When the (010) surface of Ta2Rh3 in Fdd2 (13.1 Å film) is calculated with PBEsol, the electronic density of states near the Fermi level (within about 0.2 eV) is 0.910 states/eV per atom.
When MgAl2O4 spinel in Fd-3m is calculated with TPSSh, the calculated maximum bandgap in the neighbourhood of the Fermi energy is 6.509 eV and the calculated HOMO-LUMO gap is 6.509 eV.
When the (010) surface plane of Sr4SbBr5 in C2/m, #12 (4.6 Å thin film) is calculated with HISS (remark: doubtful: it includes the strain energy of another functional's geometry), the surface energy per unit area is 0.36 J/m2.
We ran MS-B86bl on the (001) surface of IrNi in I41/amd (7.5 Å film) and found that its surface energy per unit area is 3.21 J/m2.
We ran r2SCAN on a neutral Cl vacancy (site 2 of 2) in Na2AgPbCl6 in R3 (30-atom cell) and found that its average outward displacement of the defect's nearest neighbors is 0.130 Å and its maximum atomic displacement in the host lattice is 0.431 Å.
When H substituting for O (3-fold site) in YSeO3F in P21/c (1 in 12) is calculated with r2SCAN+rVV10, the substitution energy is 4.57 eV.
We ran HSE06 on Ba2LuWO6 in Fm-3m, #225 and found that its calculated band gap is 0.00 eV.
We ran HSE06 on the (11-20) surface of Mo2O3 in R-3c (9.3 Å film) and found that its electronic density of states near the Fermi level (within about 0.2 eV) is 0.147 states/eV per atom.
We ran r2SCAN on a neutral silicon vacancy (next to 5 Hf, 1 Mo and 3 Ta) in Hf2TaMoSi2 in Pmn21, #31 (24-site supercell) and found that its electronic density of states near the Fermi level (within about 0.4 eV) is 0.435 states/eV per atom.
We ran r2SCAN on Cd3Zn3Te3SSe2 in Cm, #8 (remark: doubtful) and found that its orientationally averaged effective hole mass (harmonic average) is 0.270 m0.
We ran r2SCAN on a neutral niobium vacancy (site 2 of 2) in Hf2TaNb3C6 in P-3m1, #164 (supercell size: 48 atoms, reference: pure elements) (remark: doubtful) and found that its E_form is 4.94 eV.
We ran EAM (force field) on CoCu in R-3m (remark: without LO-TO splitting) and found that its highest phonon wavenumber at q = 0 (without LO–TO splitting) is 301 cm⁻¹.